DFT results

a Mg5Pb(10-10) slab (space group #189) (14.5 Å film) was studied in LDA (remark: doubtful), where its density of states within about 0.2 eV of the Fermi energy equals 0.459 states/eV per atom. Within LDA (VWN), a VZn3(111) slab (space group #221) (6.5 Å film) is found to have a density of states within about 0.2 eV of the Fermi energy of 1.406 states/eV per atom. Within r2SCAN, a (100) film of ThNi (about 14 Å thick, with Hf for the outermost Th) is found to have a density of states within about 0.2 eV of the Fermi energy of 0.921 states/eV per atom. Within PBE, the (11-20) surface of Co2Pd (space group P-3m1) (3.8 Å film) is found to have a density of states within about 0.2 eV of the Fermi energy of 1.040 states/eV per atom, a spin polarisation in the vicinity of the Fermi level of -67.76 % and a maximum local spin moment of 1.948 Bohr magnetons. Within PBE+D3(BJ), TiVSe2Te2 (space group #6) is found to have a density of states within about 0.2 eV of the Fermi energy of 0.552 states/eV per atom, a spin polarisation in the vicinity of the Fermi level of 40.87 % and a maximum local spin moment of 1.205 Bohr magnetons. an YTiGe(100) slab (space group #129) (8.0 Å film) was studied in PBEsol, where its density of states within about 0.2 eV of the Fermi energy equals 1.311 states/eV per atom. A sheet of NiPS3 (space group C2/m) (1 layer) was studied in PBE+D3(BJ) (remark: not the ground state), where its density of states within about 0.2 eV of the Fermi energy equals 0.227 states/eV per atom, its spin polarisation in the vicinity of the Fermi level equals -6.53 % and its maximum local spin moment equals 1.240 Bohr magnetons. a TiNi2Al(110) slab (space group #225) (6.3 Å film) was studied in PBEsol, where its density of states within about 0.2 eV of the Fermi energy equals 0.632 states/eV per atom. A (11-20) film of YB2 (about 12 Å thick, with Hf for the outermost Y) was studied in r2SCAN, where its density of states within about 0.2 eV of the Fermi energy equals 0.432 states/eV per atom. Within PBE+D3(BJ), a Heusler LuCu2In(110) slab (space group #225) (9.3 Å film) is found to have a density of states within about 0.2 eV of the Fermi energy of 0.519 states/eV per atom. Within PBE, CoAg (space group #166) is found to have a density of states within about 0.2 eV of the Fermi energy of 1.021 states/eV per atom, an average electron speed at the Fermi level of 3.431 10⁵ m/s, a spin polarisation in the vicinity of the Fermi level of -72.97 % and a maximum local spin moment of 1.751 Bohr magnetons. Within LDA, a Ti3NbN4(11-20) slab (space group #166) (4.5 Å film) is found to have a density of states within about 0.2 eV of the Fermi energy of 0.644 states/eV per atom. Within rev-vdW-DF2, a free-standing 2D crystal of PbTiTe3 (space group #160) (1 layer) is found to have a density of states within about 0.2 eV of the Fermi energy of 0.551 states/eV per atom. a TaCu(10-10) slab (space group #166) (5.6 Å film) was studied in PBEsol, where its density of states within about 0.2 eV of the Fermi energy equals 0.879 states/eV per atom. A (11-20)-oriented slab of Ti (about 9 Å thick) was studied in PBE (remark: doubtful), where its density of states within about 0.2 eV of the Fermi energy equals 1.103 states/eV per atom. an AuIn2(111) slab (space group #225) (7.5 Å film) was studied in PBEsol, where its density of states within about 0.2 eV of the Fermi energy equals 0.430 states/eV per atom. Within LDA, a MgSnS2(110) slab (space group #123) (11.2 Å film) is found to have a density of states within about 0.2 eV of the Fermi energy of 0.021 states/eV per atom. The (100) surface of PdNiGe2 (space group Pmn21) (7.0 Å film) was studied in PBEsol, where its density of states within about 0.2 eV of the Fermi energy equals 0.419 states/eV per atom. Within LDA, the (100) surface of Nb2AsP (space group Imm2) (6.7 Å film) is found to have a density of states within about 0.2 eV of the Fermi energy of 0.696 states/eV per atom. Within PBEsol, a bcc Fe(001) slab (space group #229) (9.8 Å film) is found to have a density of states within about 0.2 eV of the Fermi energy of 1.196 states/eV per atom, a spin polarisation in the vicinity of the Fermi level of -8.71 % and a maximum local spin moment of 2.856 Bohr magnetons. The (110) surface of B2 CoFe (space group Pm-3m) (6.0 Å film) was studied in PBE, where its density of states within about 0.2 eV of the Fermi energy equals 0.752 states/eV per atom, its spin polarisation in the vicinity of the Fermi level equals -58.74 % and its maximum local spin moment equals 2.872 Bohr magnetons. A free-standing 2D crystal of ReSTe (space group #160) (4 layers) was studied in LDA (VWN), where its density of states within about 0.2 eV of the Fermi energy equals 0.773 states/eV per atom. Within PBE+rVV10L, a ZrN(10-10) slab (space group #194) (8.2 Å film) is found to have a density of states within about 0.2 eV of the Fermi energy of 0.396 states/eV per atom. Within r2SCAN, a (001)-oriented slab of NiSi (about 11 Å thick, with Pt for the outermost Ni) is found to have a density of states within about 0.2 eV of the Fermi energy of 0.305 states/eV per atom.